First-principles data

According to r2SCAN+rVV10, hexagonal KZnSb in P6$_3$/mmc, no. 194 has a ρ of 4.12 g/cm3, a ΔE vs. competing phases of -99 meV atom⁻¹ and a cohesive energy (E$_{coh}$) of 2.30 eV/atom.
According to r²SCAN, Ba2NiZrO6 in Fm-3m has a high-frequency relative permittivity of 8.35, a wavenumber of the softest optical phonon of 135 cm⁻¹, a highest optical phonon frequency for q → 0 including the nonanalytic term of 712 cm⁻¹, a maximum principal refractive index n$_{max}$ of 2.89 and a maximum principal-axis Born charge Z* for Zr of 8.09 e.
At the PBEsol level, cubic Lu$_2$PtZn in Fm-3m, no. 225 shows a resistivity of a square wire of width 8 nm at room temperature of 38.3 μΩ cm.
According to r²SCAN, cubic Mg$_2$RhH$_6$ in Fm-3m, no. 225 has a cell volume per atom of 7.9 Å³/atom.
At the r²SCAN level, BaCo2Ge2O7 in Cmcm shows a bulk modulus B of 87 GPa, a rigidity modulus of 20 GPa and a Young's modulus (Y) of 57 GPa.
According to r2SCAN+rVV10, for the best-conducting or the mean polarisation, HgCd in P6/mmm has a lowest plasmon energy ħω_p (highest-conductivity or averaged polarization) of 7.16 eV.
At the PBEsol, at 300 K with vibrations level, Tl2PbSb in P4/nmm shows an atomic volume at room temperature with phonon contributions (PBEsol) of 29.78 Å³/atom.
According to r²SCAN, orthorhombic MgPd$_2$Sn$_2$ in Pmmn, no. 59 has a ρ of 8.01 g/cm3, a ΔE vs. competing phases of -5 meV atom⁻¹, a cohesive energy (E$_{coh}$) of 3.84 eV/atom and an electronic DOS g(E$_F$) of 0.29 per eV per atom.
According to a calculation of effective masses (r2SCAN on HSE06's structure, without spin-orbit coupling), monoclinic Zn$_2$Sb$_3$Br in C2/c, no. 15 has a smallest principal effective mass of holes of 0.45 m_e, a largest principal effective mass of holes of 1.50 m_e, a vertical energy spacing from the valence band edge to the next band below of 0.14 eV, a minimum energy separation to the next conduction band for states near the CBM of 0.76 eV, a closest approach in energy of the top valence band to the next lower band around the VBM of 0.01 eV and a r2SCAN mean effective mass m* of the heavier carrier type of 0.76 m_e.
According to r²SCAN, tetragonal RbPt$_3$Al$_4$ in P4/mmm, no. 123 has a formation energy from the elements of -0.74 eV/atom.
According to r2SCAN+rVV10, from the optical spectrum, rhombohedral NaHfS$_2$ in R-3m, no. 166 has a free-carrier plasma energy of 4.27 eV.
According to PBEsol, hexagonal YOs$_3$B$_2$ in P6/mmm, no. 191 has a rigidity modulus of 137 GPa and a Young's modulus (Y) of 352 GPa.
At the r²SCAN level, rhombohedral AlSi$_6$P in R3m, no. 160 shows a formation energy from the elements of -0.01 eV/atom.
According to r2SCAN+rVV10, monoclinic NaSbP$_2$Se$_6$ in P2$_1$, no. 4 has a formation energy from the elements of -0.39 eV/atom.
According to HSE06, tetragonal Tl$_2$BiClF$_4$ in P4/mmm, no. 123 has a calculated band gap E$_g$ of 3.33 eV.
At the r²SCAN level, matlockite-type SrClF in P4/nmm shows a ρ of 3.97 g/cm3, a ΔE vs. competing phases of -57 meV atom⁻¹ and a cohesive energy (E$_{coh}$) of 4.93 eV/atom.